{"compound": "LaPtGa2", "space_group": "Cmcm", "method": "GGA-PBEsol", "lowest ω_opt(Γ) (< 0 if imaginary) [cm^-1]": 57.99}
{"compound": "Hf₂Mn₃Ge", "space_group": "P6₃/mmc, no. 194", "method": "SevenNet-0 (machine-learned potential)", "lowest ω_opt(Γ) (< 0 if imaginary) [cm^-1]": 67.94}
{"compound": "Cu₂ZnSiS₃Se", "space_group": "Cm, no. 8", "method": "PET-MAD-S 1.6 (machine-learned potential)", "lowest ω_opt(Γ) (< 0 if imaginary) [cm^-1]": 70.76}
{"compound": "CaRhSiN", "space_group": "P4/nmm, no. 129", "method": "GGA-PBEsol", "lowest ω_opt(Γ) (< 0 if imaginary) [cm^-1]": 104.2}
{"compound": "Ta₃Mo₂Fe", "space_group": "P4/mmm, no. 123", "method": "EAM (force field)", "lowest ω_opt(Γ) (< 0 if imaginary) [cm^-1]": 77.05}
{"compound": "Co₄NiAl₅", "space_group": "P4/mmm, no. 123", "method": "MEAM (force field)", "lowest ω_opt(Γ) (< 0 if imaginary) [cm^-1]": 95.01}
{"compound": "ordered Ga₀.₂Al₀.₈P₀.₄As₀.₆", "space_group": "R3m, no. 160", "method": "GGA-PBEsol", "lowest ω_opt(Γ) (< 0 if imaginary) [cm^-1]": 48.94, "average electronic part of the relative permittivity": 9.674, "mean long-wavelength refractive index": 3.110}
{"compound": "Ca₆ZnAl", "space_group": "I4/mmm, no. 139", "method": "GGA-PBEsol", "lowest ω_opt(Γ) (< 0 if imaginary) [cm^-1]": 51.69}
{"compound": "NiAu₅", "space_group": "C2/m, no. 12", "method": "GGA-PBEsol", "lowest ω_opt(Γ) (< 0 if imaginary) [cm^-1]": 57.39}
{"compound": "LaCu2GaSn", "space_group": "P4/nmm", "method": "GGA-PBEsol", "lowest ω_opt(Γ) (< 0 if imaginary) [cm^-1]": 17.42}
{"compound": "Mg3La4Co2", "space_group": "P2/m", "method": "SevenNet-l3i5 (machine-learned potential)", "lowest ω_opt(Γ) (< 0 if imaginary) [cm^-1]": 29.57}
{"compound": "Ca₅ZnO₆", "space_group": "C2/m, no. 12", "method": "SevenNet-0 (machine-learned potential)", "lowest ω_opt(Γ) (< 0 if imaginary) [cm^-1]": 59.98}
{"compound": "ordered Hf₀.₅Zr₁.₅Pd", "space_group": "P4mm, no. 99", "method": "GGA-PBEsol", "lowest ω_opt(Γ) (< 0 if imaginary) [cm^-1]": 71.61}
{"compound": "Fe₅Ni₆Cu", "space_group": "Cmmm, no. 65", "method": "SevenNet-l3i5 (machine-learned potential)", "lowest ω_opt(Γ) (< 0 if imaginary) [cm^-1]": 109.4}
{"compound": "SrAgCu", "space_group": "P6̄m2, no. 187", "method": "PET-OMAD-S (machine-learned potential)", "lowest ω_opt(Γ) (< 0 if imaginary) [cm^-1]": 96.67}
{"compound": "Nb₄WGe₃", "space_group": "I4/mcm, no. 140", "method": "GGA-PBEsol", "lowest ω_opt(Γ) (< 0 if imaginary) [cm^-1]": 89.21}
{"compound": "Co2PtNi2", "space_group": "R-3m", "method": "GGA-PBEsol", "lowest ω_opt(Γ) (< 0 if imaginary) [cm^-1]": 72.88}
{"compound": "Ir₂Ni₃", "space_group": "R3̄m, no. 166", "method": "GGA-PBEsol", "lowest ω_opt(Γ) (< 0 if imaginary) [cm^-1]": 62.87}
{"compound": "CsAlSe₂", "space_group": "C2/c, no. 15", "method": "GGA-PBEsol", "lowest ω_opt(Γ) (< 0 if imaginary) [cm^-1]": 30.38, "average electronic part of the relative permittivity": 4.138, "mean long-wavelength refractive index": 2.034}
{"compound": "Fe₂CoPtB₂", "space_group": "Fmm2, no. 42", "method": "r²SCAN", "remark": "doubtful", "lowest ω_opt(Γ) (< 0 if imaginary) [cm^-1]": 15.91}
{"compound": "CaPdCuGa₂", "space_group": "I4̄m2, no. 119", "method": "PET-MAD-S 1.6 (machine-learned potential)", "lowest ω_opt(Γ) (< 0 if imaginary) [cm^-1]": 53.70}
{"compound": "ZrPtSi", "space_group": "P6̄2m, no. 189", "method": "GGA-PBEsol", "lowest ω_opt(Γ) (< 0 if imaginary) [cm^-1]": 66.64}
{"compound": "ordered Sr₀.₅Ca₀.₅ZnSi", "space_group": "P3̄m1, no. 164", "method": "PET-OMat-S (machine-learned potential)", "lowest ω_opt(Γ) (< 0 if imaginary) [cm^-1]": 91.33}
{"compound": "PbCd3Se2Te2", "space_group": "Amm2", "method": "GGA-PBEsol", "lowest ω_opt(Γ) (< 0 if imaginary) [cm^-1]": 22.03}
{"compound": "CuHg₂InSe₄", "space_group": "Cm, no. 8", "method": "MACE-MPA-0 (machine-learned potential)", "lowest ω_opt(Γ) (< 0 if imaginary) [cm^-1]": 19.65}
{"compound": "Ba₂GeO₂Te₂", "space_group": "P2₁/m, no. 11", "method": "GGA-PBEsol", "lowest ω_opt(Γ) (< 0 if imaginary) [cm^-1]": 36.29}
{"compound": "YScN₂", "space_group": "C2/m, no. 12", "method": "GGA-PBEsol", "lowest ω_opt(Γ) (< 0 if imaginary) [cm^-1]": 111.6}
{"compound": "TaMn₅Al₄", "space_group": "P4/mmm, no. 123", "method": "r²SCAN", "remark": "doubtful", "lowest ω_opt(Γ) (< 0 if imaginary) [cm^-1]": 77.05}
{"compound": "V₇Cr", "space_group": "I4/mmm, no. 139", "method": "GGA-PBEsol", "lowest ω_opt(Γ) (< 0 if imaginary) [cm^-1]": 154.2}
{"compound": "Sc₂Rh₄Pt₂B", "space_group": "I4/mmm, no. 139", "method": "GGA-PBEsol", "lowest ω_opt(Γ) (< 0 if imaginary) [cm^-1]": 95.17}
{"compound": "ordered ZrZnGa₀.₅Al₀.₅", "space_group": "P6̄m2, no. 187", "method": "GGA-PBEsol", "lowest ω_opt(Γ) (< 0 if imaginary) [cm^-1]": 63.46}
{"compound": "Ba₂Sr₈Mg", "space_group": "C2/m, no. 12", "method": "GGA-PBEsol", "lowest ω_opt(Γ) (< 0 if imaginary) [cm^-1]": 37.71}